formula, space group, method, result
CaHf4Se8 (calcium hafnium selenide), R-3m, r2SCAN+rVV10, field gradient Vzz (Ca) -0.39 ×10²¹ V/m²; field gradient's asymmetry (Ca) 0.00; quadrupole coupling size (Ca) 0.386 MHz; highest NQR line (Ca) 0.083 MHz
intermetallic CuIn2Ga8, P4/mmm, r²SCAN, shear modulus 10.8 GPa; Young's modulus 30.2 GPa; Poisson ratio 0.40; density 6.62 g/cm³; hydrostatic bulk modulus 50.6 GPa; universal anisotropy index 1.4
Ti2Fe2Co2InGa, P-4m2, r²SCAN, "electrons per atom (filled shells, Ga 4p) 2.8; band centre from the Fermi level (filled shells, Ga 4p) -3.25 eV"
Ti3Al4C6 (titanium aluminum carbide), R-3m, r²SCAN, energy of formation -0.50 eV/atom
C14H15Cl2HgN3, P-1, r2SCAN+rVV10 shifted to the HSE06 gap, refractive index at long wavelengths 2.02; electronic permittivity 4.09; refractive index at 589 nm 2.37; birefringence at long wavelengths 0.854; birefringence at 589 nm 1.575; onset of direct absorption at 1 per μm 2.52 eV
intermetallic SrSc4Al5, P4/mmm, r²SCAN, width of hyperbolic range 0.17 eV; mean interband ε2 from 800 to 2500 nm 28
intermetallic VFe3, Fm-3m, r²SCAN, wavelength (dip in reflectance) 670 nm; reflectance (dip in reflectance) 49 %
intermetallic LaCu9Zn2, I41/amd, r²SCAN, permittivity at 633 nm (ε1) -13; permittivity at 633 nm (ε2) 8.7
Na2NiSi4O10, P-1, r2SCAN+U, mean Bader basin volume (Na) 9.0 Å³; mean Bader basin volume (Ni) 10.9 Å³; mean Bader basin volume (Si) 2.8 Å³; mean Bader basin volume (O) 17.0 Å³
BaPtBi, P-6m2, r2SCAN+rVV10, "electrons per atom (filled shells, Bi 6p) 4.0; band centre from the Fermi level (filled shells, Bi 6p) -2.41 eV"
NaBiMnCl6, P-31c, r2SCAN+U+rVV10, mean Bader basin volume (Na) 9.5 Å³; mean Bader basin volume (Bi) 20.2 Å³; mean Bader basin volume (Mn) 11.2 Å³; mean Bader basin volume (Cl) 31.9 Å³
La2RuIr3P4 (lanthanum ruthenium iridium phosphide), P-4m2, r²SCAN, mean Bader charge (La) 1.59 e; mean Bader charge (Ru) -0.11 e; mean Bader charge (Ir) -0.65 e; mean Bader charge (P) -0.28 e
intermetallic CaZn6Ga2, P4/mmm, r²SCAN, permittivity at 633 nm (ε1) -8.9; permittivity at 633 nm (ε2) 31
Sr4As2Se, Fd-3m, r2SCAN+rVV10 shifted to the HSE06 gap, direct absorption at 589 nm 0.47 per μm; efficiency of an ideal solar cell 0.5 μm thick by direct absorption 14.8 %
intermetallic Mg4AgAu15, P4/mmm, r²SCAN, mean Bader basin volume (Mg) 5.6 Å³; mean Bader basin volume (Ag) 15.3 Å³; mean Bader basin volume (Au) 20.6 Å³
TiNbO4 (titanium niobium oxide), P21/c, r2SCAN+U, bulk over shear modulus 2.18; longitudinal sound speed 8.31 km/s; transverse sound speed 4.44 km/s; mean sound speed 4.96 km/s; Debye temperature 656 K; minimum lattice thermal conductivity 1.9 W/(m K)